Computed values

formula  symmetry  method  volume [Å³ per atom]
Au₂Li  P6/mmm, no. 191  DFT (r2SCAN)  18
Na3CuVO4  Cmcm  PBE+U  14